crystal, symmetry, theory, volume [A^3/atom]
BaAuNiSn₂, "P4/nmm, #129", PBEsol, 23.1